Simulation summary

When the reaction O-H* + HfCl4 → O-HfCl3* + HCl at a full inhibitor layer of bis(dimethylamino)dimethylsilane (bound by SiMe2(NMe2)2 + H* → SiC4H12N* + C2H7N; 0.7 per nm²) on model SiOCH: methylated a-SiO₂, 2.8 Si-CH₃ nm⁻², 1.4 OH nm⁻² (1.45 nm² supercell, gas pressure 10 Pa) is calculated with transition-state theory on HSE06-D3(BJ)//r²SCAN+rVV10 (remark: not checked against measurements; one patch of a glass that a learned potential made; the slab may have a lower form; with estimated vibrations), the k_B T² d ln k/dT for the reaction from the adsorbed state at 250 °C is 0.65 eV, the log10 of the forward rate constant from the adsorbed state (s⁻¹) at 250 °C is 6.3, the log10(k_rev/s⁻¹) at 250 °C is 9.0, the E_A (Arrhenius) for volatile product desorption at 250 °C is 0.24 eV, the log10(k_des/s⁻¹) of the gaseous product at 250 °C is 11.6 and the log10 γ (γ = reaction probability per collision) at 250 °C is -4.7.